Simulation summary

Zr6Zn23B in Fm-3m by r²SCAN => bare plasma frequency ω$_{pl}$ 2.27 eV, rms electron group velocity at E$_F$ 2.91 ×10⁵ m/s, ρ$_0$ × λ 30.0 ×10⁻¹⁶ Ω m²
AlLi$_2$Te$_4$Tl in I$\bar{4}$ by r2SCAN + SOC => depth of the split-off band below the valence-band maximum 0.83 eV, spin splitting ΔE$_{VB}$ 0.00 meV, conduction band spin-splitting energy 7 meV, spin-splitting parameter α of the conduction band 0.25 eV Å